Computed values

* RhSn2(101) [I4/mcm], film thickness 4.2 Å: BEEF-vdW (remark: doubtful: it includes the strain energy of another functional's geometry) surface energy 0.80 J/m2
* LaYCu2O4(11-20) [P-3m1], film thickness 9.2 Å: HISS+SOC (remark: doubtful: it includes the strain energy of another functional's geometry) surface energy 0.87 J/m2
* ordered Pt3Ge1.5Si0.5(010) [Amm2], film thickness 5.2 Å: r²SCAN+SOC (remark: doubtful: it includes the strain energy of another functional's geometry) surface energy 1.25 J/m2
* Cs2MoO2S2 [C2/c], (001) surface, 4.4 Å film: optB86b-vdW+U (remark: doubtful: it includes the strain energy of another functional's geometry) surface energy 0.23 J/m2
* Sr5AgZn4(101) [P4/mmm], film thickness 7.5 Å: SevenNet-l3i5 (machine-learned potential) surface energy 0.34 J/m2
* CrAl4(110) [I4/m], film thickness 9.1 Å: r²SCAN+SOC (remark: doubtful: it includes the strain energy of another functional's geometry) surface energy 1.49 J/m2
* orthorhombic perovskite NaFeF3(100), film thickness 8.5 Å: SevenNet-l3i5 (machine-learned potential) surface energy 0.44 J/m2
* ordered Mg0.5Hg0.5S(010) [Pna2_1], film thickness 8.1 Å: DFT-r2SCAN surface energy 0.40 J/m2
* Zr4NiBi2(101) [I4/mcm], film thickness 11.5 Å: DFT-PBEsol surface energy 1.54 J/m2
* LaCuIn3(100) [I4mm], film thickness 6.8 Å: DFT-PBEsol surface energy 1.00 J/m2
* RhNiCu2(010) [C2/m], film thickness 7.7 Å: DFT-r2SCAN (remark: doubtful) surface energy 2.11 J/m2
* HfTi5In6(001) [Immm], film thickness 6.3 Å: r²SCAN+SOC surface energy 1.39 J/m2
* UCoP2 [P4/nmm], (100) surface, 7.3 Å film: MACE-MPA-0 (machine-learned potential) surface energy 1.47 J/m2
* Li3NbO4(100) [I4/mmm], film thickness 8.2 Å: optB88-vdW (remark: doubtful: it includes the strain energy of another functional's geometry) surface energy 0.62 J/m2
* Zr2N2Te(11-20) [P6_3/mmc], film thickness 5.5 Å: DFT-PBEsol surface energy 1.21 J/m2
* ordered GaAs0.5Sb0.5(100) [P2_1], film thickness 11.4 Å: PET-OMAD-S (machine-learned potential) surface energy 0.44 J/m2
* MnPd10 [C2/m], (001) surface, 11.8 Å film: DFT-r2SCAN surface energy 1.83 J/m2
* MgPb2SSe2(11-20) [P3m1], film thickness 10.2 Å: PET-OMat-S (machine-learned potential) surface energy 0.31 J/m2
* HfB12(001) [Fm-3m], film thickness 3.7 Å: TM surface energy 4.04 J/m2
* ordered ScSe0.5S0.5(11-20) [R3m], film thickness 5.5 Å: DFT-HSE06 (remark: doubtful: it includes the strain energy of another functional's geometry) surface energy 1.07 J/m2
* Pt3Ag2(10-11) [R-3m], film thickness 4.8 Å: DFT-PBEsol surface energy 1.83 J/m2
* HfV2B6(10-10) [P6/mmm], film thickness 18.2 Å: DFT-PBEsol surface energy 3.71 J/m2
* NbSiSb(101) [P4/nmm], film thickness 13.3 Å: vdW-DF-C09 (remark: doubtful: it includes the strain energy of another functional's geometry) surface energy 1.99 J/m2
* CoNi2Cu2(10-10) [P-3m1], film thickness 8.6 Å: DFT-r2SCAN surface energy 2.29 J/m2
* Mg5Pt6Al(001) [Immm], film thickness 18.7 Å: DFT-HSE06 (remark: doubtful: it includes the strain energy of another functional's geometry) surface energy 1.53 J/m2
* YSc2Pd3(110) [P4/mmm], film thickness 9.4 Å: HSEsol (remark: doubtful: it includes the strain energy of another functional's geometry) surface energy 1.24 J/m2
* VMnAl2(110) [F-43m], film thickness 8.3 Å: r²SCAN+rVV10 (remark: doubtful) surface energy 1.57 J/m2
* IrCo2NiGa4(11-20) [R-3m], film thickness 4.1 Å: DFT-PBEsol surface energy 1.64 J/m2
* Cu4Al3(11-20) [R3m], film thickness 5.4 Å: HISS (remark: doubtful: it includes the strain energy of another functional's geometry) surface energy 1.24 J/m2
* CsAuC2(110) [P4/mmm], film thickness 6.7 Å: DFT-r2SCAN surface energy 0.14 J/m2
* CoAl2Si2(010) [C2/m], film thickness 7.3 Å: vdW-DF3-opt1 (remark: doubtful: it includes the strain energy of another functional's geometry) surface energy 1.49 J/m2
* Pb5SnTe6(010) [C2/m], film thickness 13.6 Å: DFT-PBEsol surface energy 0.34 J/m2